Calculated properties

trigonal RaAs₂O₆ [P-31m], uniaxial [1-100] strain of +1.6% by SOGGA → me* 0.40 m_0
hexagonal TeO₃ [P6₃22] by DFT-r2SCAN (remark: doubtful: two programs disagree under PBEsol) → median optical transition energy 8.412 eV